Simulation summary

| Formula | Symmetry | System | Method | Remark | Result | expt. |
|---|---|---|---|---|---|---|
| IrCoNi4Al6 | Fmm2 | Si substituting for Al (next to 6 Al, 2 Co, 2 Ir and 4 Ni), 1 in 12 | r2SCAN | - | electronic density of states near the Fermi level (within about 0.4 eV) 0.467 states/eV per atom | - |
| W₃P₂N | #155 | - | PBEsol | - | electronic density of states near the Fermi level (within about 0.4 eV) 0.543 states/eV per atom; Voigt–Reuss–Hill shear modulus 98.47 GPa; isotropic Young's modulus in the Voigt–Reuss–Hill (VRH) scheme 264.8 GPa; maximum zone-centre vibrational frequency of the computational cell 440.7 cm^-1; mixing energy relative to WN and WP in the P-6m2 structure 230.7 meV atom⁻¹; Poisson's ratio (Hill) 0.345 | - |
| Pt₅PdCu₆ | #10 | Co_Pt (next to 8 Cu and 4 Pt), substituted fraction x = 1/10 | HSE06 | - | electronic density of states near the Fermi level (within about 0.4 eV) 0.379 states/eV per atom; spin polarization near EF -1.81 %; net magnetic moment of the simulation cell (spin only) 2.707 Bohr magnetons; maximum local spin moment 2.523 Bohr magnetons | - |
| Pd₃In₂S₂ | #166 | neutral Oᵢ, periodic cell with 28 atoms | LDA | - | electronic density of states near the Fermi level (within about 0.4 eV) 0.414 states/eV per atom | - |
| HfFeB₄ | #65 | neutral Cᵢ, periodic cell with 24 atoms | r2SCAN+rVV10 | - | electronic density of states near the Fermi level (within about 0.4 eV) 0.336 states/eV per atom | - |
| ScPdNi2 | P4/mmm | Ag substituting for Pd, 1 in 8 | EV93 | - | electronic density of states near the Fermi level (within about 0.4 eV) 0.843 states/eV per atom; maximum local spin moment 0.235 Bohr magnetons | - |
| ordered Mg₂In₂.₅Ga₀.₅ | #123 | Ge_Ga, substituted fraction x = 1/4 | r2SCAN | - | electronic density of states near the Fermi level (within about 0.4 eV) 0.356 states/eV per atom | - |
| Zr₈C₅N | #71 | - | r2SCAN | - | electronic density of states near the Fermi level (within about 0.4 eV) 0.353 states/eV per atom; mixing energy relative to Zr₄N₃ and Zr₄C₃ in the Cmmm structure -13.24 meV atom⁻¹ | - |
| La₂Pt₃Sn | #194 | - | WC | - | electronic density of states near the Fermi level (within about 0.4 eV) 0.706 states/eV per atom | - |
| MnP-type PdSi | Pnma | In substituting for Si, 1 in 16 | PBEsol | - | electronic density of states near the Fermi level (within about 0.4 eV) 0.262 states/eV per atom | - |
| V₁₅Co | #65 | - | r2SCAN | - | electronic density of states near the Fermi level (within about 0.4 eV) 1.384 states/eV per atom | - |
| ScZr₂InN | #123 | neutral V_Sc, periodic cell with 30 atoms | r2SCAN | - | electronic density of states near the Fermi level (within about 0.4 eV) 0.577 states/eV per atom | - |
| NbSn₄S₈Se₂ | #164 | Bi_Sn (next to 3 S and 3 Se), substituted fraction x = 1/16 | LDA | - | electronic density of states near the Fermi level (within about 0.4 eV) 0.227 states/eV per atom | - |
| MoPd₂Ge₃ | #26 | neutral Mo_Pd (5-fold site), periodic cell with 24 atoms | PBEsol | - | electronic density of states near the Fermi level (within about 0.4 eV) 0.421 states/eV per atom | - |
| PdAgS4 | P2/c | neutral Pd vacancy, 24-atom cell | r2SCAN+SOC | doubtful: the cell's symmetry or starting geometry may have kept it from a lower structure | electronic density of states near the Fermi level (within about 0.4 eV) 0.499 states/eV per atom | - |
| Rh2O3(II)-type Fe₂O₃ | - | - | PBEsol | - | electronic density of states near the Fermi level (within about 0.4 eV) 0.777 states/eV per atom; spin polarization near EF -82.89 %; maximum local spin moment 0.887 Bohr magnetons | Fe2O3 (α, corundum, R-3c): ordered moment 5 μB (for Fe) |
| CaCuBN | #129 | - | HISS | - | electronic density of states near the Fermi level (within about 0.4 eV) 0.213 states/eV per atom | - |
| Ce₃FeAlS₇ | #173 | neutral V_S (site 1 of 3), periodic cell with 24 atoms | PBEsol | - | electronic density of states near the Fermi level (within about 0.4 eV) 2.301 states/eV per atom; spin polarization near EF 55.78 %; net magnetic moment of the simulation cell (spin only) 8.014 Bohr magnetons; maximum local spin moment 2.131 Bohr magnetons | - |
| BaAg₂ZnF₈ | #2 | neutral V_Ag, periodic cell with 36 atoms | optPBE-vdW | - | electronic density of states near the Fermi level (within about 0.4 eV) 0.348 states/eV per atom | - |
| NiSn2 | Fm-3m | neutral Sn interstitial, 24-atom cell | r2SCAN | doubtful | electronic density of states near the Fermi level (within about 0.4 eV) 0.461 states/eV per atom | - |
| Ta₂W₃ | #166 | - | vdW-DF3-opt1 | - | electronic density of states near the Fermi level (within about 0.4 eV) 0.473 states/eV per atom | - |
| L12 Pt₃In | - | Pb_In, dopant: Pb, 25% | WC | - | electronic density of states near the Fermi level (within about 0.4 eV) 0.639 states/eV per atom | - |
| Heusler MnCo₂Si | - | Zr_Co, substituted fraction x = 1/16 | r2SCAN | doubtful: the average over energy may be far from the value at the Fermi level itself, and can even change the other way | electronic density of states near the Fermi level (within about 0.4 eV) 0.286 states/eV per atom; spin polarization near EF 57.76 % | - |
| V₇Ni | #139 | Co_Ni, substituted fraction x = 1/4 | r2SCAN | - | electronic density of states near the Fermi level (within about 0.4 eV) 1.063 states/eV per atom | - |